Simulation summary

vdW-DF3-opt2 gives Sc6Sn2SiTe3 in C2/m (at 0.5 GPa) a density of states within about 0.4 eV of the Fermi level of 0.316 states/eV per atom.
DFT-HSE06 gives Al₃PN₂ in P3m1 (remark: doubtful: it includes the strain energy of another functional's geometry) a formation energy of -0.93 eV per atom.